DFT results

When ordered CaPdAl₂Si₀.₅Ge₀.₅ (Amm2, No. 38) is calculated with DFT-PBEsol, the incompressibility is 89 GPa.
When InGa₂PSb₂ (Cm, No. 8) is calculated with PET-OMAD-S (machine-learned potential), the G_Hill is 25.52 GPa, the isotropic Young's modulus in the Voigt–Reuss–Hill (VRH) scheme is 65.87 GPa, the VRH Poisson's ratio is 0.291, the Vickers hardness (empirical model) is 3.853 GPa, the polycrystalline longitudinal sound velocity is 4.005 km s⁻¹ and the polycrystalline shear wave velocity is 2.175 km s⁻¹.